{"formula": "low-density amorphous InGaZnO4 (5.24 g/cm³)", "case": "Zn atom (bonded to 4 O; 2.46 Å from the defect) at an O vacancy holding one H (charge -1; as H on metal; the missing O was bonded to 2 In and 1 Zn; nearest metals In at 1.6 Å, In at 1.8 Å, Zn at 2.2 Å, Zn at 2.6 Å and In at 3.4 Å)", "xc": "HSE06 on r²SCAN geometries", "remark": "such values missed their lab check; a learned potential made the glass; metals trap two of the electrons, and in HSE06 such forms are almost never as stable as charge +1", "QCC C_Q for Zn-67 [MHz]": 20.7}